Computed values

PET-MAD-S 1.6+D3(BJ) (machine-learned potential) predicts that monoclinic YScN2 (space group C2/m) (remark: without LO-TO splitting) has a top zone-centre optical mode of 622 1/cm.